[r2SCAN meta-GGA] Hf4NiCuP2 [Pm]: optical absorption per unit volume of a small spherical particle in water between 400 and 700 nm = 14 μm²/μm³, optical absorption per unit volume of a small spherical particle in water between 700 and 1350 nm = 7.2 μm²/μm³
[r2SCAN meta-GGA] thallium(III) oxide [R3̄c, #167]: optical absorption per unit volume of a small spherical particle in water between 400 and 700 nm = 8.0 μm²/μm³, optical absorption per unit volume of a small spherical particle in water between 700 and 1350 nm = 3.8 μm²/μm³